We ran hybrid DFT (HSE06) on Sb_Si near the interface of SiO2 with the polar (0001) and (000-1) faces of 4H-SiC (1.3 Å into the 4H-SiC from interface 2, the C face, (000-1), of 4H-SiC against SiO2, at a site bonded to 4 C) (remark: one site in one model; one charge is only metastable; this method missed its lab check) and found that its thermodynamic charge-state transition energy (+1/0) measured from the valence band top of 4H-SiC is 3.73 eV, its +1/0 transition level below the CBM of 4H-SiC is -0.59 eV, its thermodynamic charge-state transition energy (+1/0) measured from the valence band top of amorphous SiO2 is 6.09 eV and its (+1/0) charge transition level below the CBM of amorphous SiO2 is 1.38 eV.